compound  space group  case  theory  result
CdGaBiTe  Cm  -  HISS  calculated energy band gap 0.00 eV
HfTiAuCu  P4mm  Co substituting for Cu, 25% Co  hybrid DFT (HSE06)  D(E) averaged from about 0.4 eV below to about 0.4 eV above E_F 0.493 states/eV per atom
ordered CdSe0.125Te0.875  Pmm2  -  TASK  median optical excitation energy 5.602 eV
LaC8  P6/mmm  -  DFT-PBEsol  average volume per atom 11.2 Å3/atom